DFT results

LDA predicts that rhombohedral Nb₂N (diniobium nitride) in R3̄m has a near-Fermi-level density of states (DOS, window half-width ≈ 0.2 eV) of 0.662 states/eV per atom and an avg. Fermi velocity v_F of 4.421 10⁵ m/s. GGA-PBEsol predicts that NbO2 in P42/mnm (on the lattice of TiO2) has a near-Fermi-level density of states (DOS, window half-width ≈ 0.2 eV) of 0.576 states/eV per atom. LDA predicts that orthorhombic HfTaMo₄ in Cmmm (in the TiTaMo₄ lattice) has a near-Fermi-level density of states (DOS, window half-width ≈ 0.2 eV) of 0.502 states/eV per atom. HSE12 gives hexagonal NbPtSi in P6₃mc a near-Fermi-level density of states (DOS, window half-width ≈ 0.2 eV) of 0.451 states/eV per atom. HSE gives trigonal In₂GaAs₂Sb in P3m1 (uniaxially strained by +0.8% along [0001]) a near-Fermi-level density of states (DOS, window half-width ≈ 0.2 eV) of 0.037 states/eV per atom. r²SCAN+rVV10 predicts that hexagonal WTaTiC₃ in P6̄ has a near-Fermi-level density of states (DOS, window half-width ≈ 0.2 eV) of 0.903 states/eV per atom. HSEsol gives AlZrZnSn in Pmmm a near-Fermi-level density of states (DOS, window half-width ≈ 0.2 eV) of 0.333 states/eV per atom and an avg. Fermi velocity v_F of 7.019 10⁵ m/s. r²SCAN predicts that Ta3MoC4 in Pmmm has a near-Fermi-level density of states (DOS, window half-width ≈ 0.2 eV) of 0.384 states/eV per atom.